First-principles data

* cubic CaF2(110)/rhombohedral Y6WO12(10-11), fit 2: r²SCAN+rVV10 with HSE06 band edges valence offset (film less substrate) -3.48 eV, conduction offset (film less substrate) 1.60 eV
* cubic SrSe(100)/tetragonal Sr3SiO5(101): r²SCAN+rVV10 with HSE06 band edges valence offset (film less substrate) 1.19 eV, conduction offset (film less substrate) -1.48 eV
* β-In0.25Al0.75GaO3/β-Al1.5In0.25Ga0.25O3 interface, pseudomorphic on β-Al1.5In0.5O3(001): a dielectric-dependent hybrid+SOC electron barrier from the first layer into the second 0.425 eV, calculated first layer's gap 5.49 eV, calculated second layer's gap 6.21 eV
* LiYF4(112) with a V(110) overlayer: r²SCAN+rVV10 (remark: this method failed a lab check: a work of adhesion's change between two substrates) work of separation 0.880 J/m², work of adhesion (at most twice the metal's surface energy) 0.883 J/m², contact angle 134 degrees
* film of tetragonal SrWO4(001) on tetragonal CaGeN2(001): r²SCAN+rVV10 work of separation 1.27 J/m², shortest distance across 2.37 Å, interface dipole -0.0368 eV
* tetragonal TiAl3(112)/cubic CaF2(110) interface: r²SCAN+rVV10 with HSE06 band edges (remark: this method failed a lab check: a barrier's change between two metals on one substrate) electron barrier 2.66 eV, hole barrier 6.83 eV
* orthorhombic BeAl2O4(100)/hexagonal BeO(10-10): r²SCAN+rVV10 with HSE06 band edges valence offset (film less substrate) 1.23 eV, conduction offset (film less substrate) 0.0408 eV
* Fm-3m Ir(100) on C2/m Ga2O3(100): r²SCAN+rVV10 (remark: this method failed a lab check: work of separation) work of separation 1.12 J/m²
* tetragonal Ba3In2O6(001)/tetragonal Cu2CdGeTe4(001): r²SCAN+rVV10 with HSE06 band edges valence offset (film less substrate) -1.65 eV, conduction offset (film less substrate) -0.0599 eV
* film of cubic Co2MnSi(110) on orthorhombic SrSnO3(001): r²SCAN+rVV10 (remark: this method failed a lab check: work of separation) work of separation 2.05 J/m²
* Cr(110) on LiTaO3(10−10) (lithium niobate structure): r²SCAN+rVV10 (remark: this method failed a lab check: a work of adhesion's change between two substrates) work of separation 1.88 J/m², work of adhesion (at most twice the metal's surface energy) 1.88 J/m², contact angle 114 degrees
* I4/mcm Hf2Si(001) on Fm-3m NaI(100): r²SCAN+rVV10 (remark: this method failed a lab check: work of separation) work of separation 0.706 J/m²
* film of cubic BaZrO3(100) on cubic CrN(100): r²SCAN+rVV10 work of separation 2.81 J/m², shortest distance across 2.13 Å, interface dipole -1.57 eV
* film of cubic SrCl2(111) on orthorhombic SiS2(100): r²SCAN+rVV10 work of separation 0.0940 J/m², shortest distance across 3.38 Å, interface dipole 0.128 eV
* film of rhombohedral PtCoO2(0001) on tetragonal In(001), fit 4: r²SCAN+rVV10 work of separation 4.24 J/m², shortest distance across 2.57 Å, contact potential 1.35 eV
* Pmmn Cu3Ge(100) on R-3c InF3(0001): r²SCAN+rVV10 with HSE06 band edges (remark: this method failed a lab check: a barrier's change between two metals on one substrate) electron barrier 1.24 eV, hole barrier 5.20 eV
* film of hexagonal MoS2(0001) on cubic TlCl(100): r²SCAN+rVV10 work of separation 0.227 J/m², shortest distance across 3.43 Å, interface dipole 0.169 eV
* ZnO(10−10) with a Pt(001) overlayer: r²SCAN+rVV10 spacing 1.96 Å
* Pbcn W2C(101) on F-43m AlSb(110): r²SCAN+rVV10 with HSE06 band edges (remark: this method failed a lab check: a barrier's change between two metals on one substrate) electron barrier 0.719 eV, hole barrier 0.835 eV
* SrTi0.5Sn0.5O3/SrSnO3 interface, pseudomorphic on Ba0.5Pb0.5TiO3(001): a dielectric-dependent hybrid+SOC hole barrier from the first layer into the second 0.432 eV, calculated first layer's gap 5.22 eV, calculated second layer's gap 4.49 eV
* cubic BaF2(110)/tetragonal CuGaSe2(101), fit 2: r²SCAN+rVV10 with HSE06 band edges valence offset (film less substrate) -4.67 eV, conduction offset (film less substrate) 2.81 eV
* KNaFeAlO4 (space group P41): r²SCAN+U strain at the best match to sapphire(0001) that keeps its symmetry 1.9 %, smallest cell that fits sapphire(0001) within 2% 59 Å², strain at the best simple match to Si(001) that keeps its symmetry 1.9 %, strain at the best simple match to sapphire(0001) 1.9 %
* Ga2Ti2O7 (space group P2/m): r²SCAN volume 10.8 Å³/atom
* film of trigonal TiTe2(0001) on trigonal MgO2H2(0001): r²SCAN+rVV10 (remark: this method failed a lab check: work of separation) work of separation 0.260 J/m²